Computed values

GGA-PBEsol run on HfIrAl2 (Cmcm) finished: V/N = 16.6 Å³ per atom
GGA-PBEsol run on In5Te2SeS2 (C2/m), neutral Se-on-Te antisite, 30-atom cell, from the pure elements finished: formation energy E_f = -0.36 eV
HSE run on Ti2RuAl3(10-10) (P6_3/mmc), 13.2 Å slab finished: density of electronic states g(E) within roughly 0.2 eV on either side of the Fermi level = 0.684 states/eV per atom
r²SCAN run on PtCu2(101) (I4_1/amd), 10.9 Å slab finished: work function φ = 4.98 eV
r2SCAN+SOC run on WSi7GeC7 (Cm), far pair (remark: doubtful: it includes the strain energy of another functional's geometry) finished: pair interaction energy (negative = attractive) = -1.155 eV
PET-OMat-S (machine-learned potential) run on YAgS2 (P-421m) finished: bulk elastic modulus = 64 GPa
r2SCAN+SOC run on Zr2TiSi2 (P4/mbm), vanadium substitutional on titanium, site fraction 1/6 finished: substitutional energy = 0.49 eV
GGA-PBEsol run on CuBiSF2 (Cmcm), v(F) (q = 0), periodic cell with 30 atoms finished: calculated widest band gap in the vicinity of the Fermi level = 0.657 eV, calculated ε(lowest unoccupied) − ε(highest occupied) = 0.000 eV